Computed values

Y2Cr4Ga3N3 (space group C2/c) by r2SCAN meta-GGA -> average Bader volume per Y atom 13.8 Å^3, average Bader volume per Cr atom 10.9 Å^3, average Bader volume per Ga atom 19.4 Å^3, average Bader volume per N atom 11.6 Å^3